First-principles data

DD-r2SCAN run on monoclinic HfO2 (P21/c, No. 14), sulfur-for-oxygen substitution neighboring a sulfur-for-oxygen substitution, ground-state configuration in each charge state (remark: the supercell may bias an open shell's anisotropy; not checked against measurements) finished: lowest eigenvalue of the elastic dipole tensor in charge state -1, with the Fermi level at the VBM (positive for lattice expansion) = 3.2 eV, middle eigenvalue of the elastic dipole tensor, charge state -1, E_F at the valence band maximum (positive for lattice expansion) = 26.1 eV, elastic dipole tensor, max. principal value (q = -1, E_F at VBM, > 0 for expansion) = 33.3 eV